Simulation summary

[DFT (PBEsol)] Ba2SrTi3O9 (Cmmm): volume = 12.3 Å³/atom
[PBE+D3(BJ)] orthorhombic BiSbS2I2 (No. 26): volume = 29.3 Å³/atom
[PET-MAD-S 1.6 (machine-learned potential)] monoclinic Nb5Se2S2 (No. 12): volume = 18.0 Å³/atom
[PET-MAD-S 1.6 (machine-learned potential)] Mo2WAl (Imm2): volume = 15.5 Å³/atom
[MEAM (force field)] Co3NiAl4 (Im-3m): volume = 11.7 Å³/atom
[DFT (r2SCAN)] trigonal ordered Sn0.5Si0.5O2 (No. 150): volume = 19.4 Å³/atom
[PBE+D3(BJ)] Mg2SiSe6S (R3): volume = 23.1 Å³/atom
[r2SCAN+D3(BJ)] rhombohedral InAlO3 (No. 155): volume = 10.5 Å³/atom
[MACE-MPA-0 (machine-learned potential)] rhombohedral ordered InAl0.5Ga0.5O3 (No. 146): volume = 11.0 Å³/atom
[DFT (PBE)] Mg4ZnS5 (C2/m): volume = 17.6 Å³/atom
[DFT (PBEsol)] orthorhombic CdZnSiO4 (No. 24): volume = 12.5 Å³/atom
[PET-OMAD-S (machine-learned potential)] rhombohedral ordered Sn0.5Ge0.5S0.5Te0.5 (No. 160): volume = 25.1 Å³/atom
[DFT (PBE)] monoclinic ordered Mg0.5Cd0.5ZnSnO4 (No. 6): volume = 12.7 Å³/atom
[DFT (PBEsol)] rhombohedral MgZrSb2 (No. 166): volume = 25.0 Å³/atom
[MACE-MPA-0+D3(BJ) (machine-learned potential)] GeSiO4 (P21/c): volume = 8.7 Å³/atom
[PET-OMat-S (machine-learned potential)] CoNiAl2 (P21): volume = 12.2 Å³/atom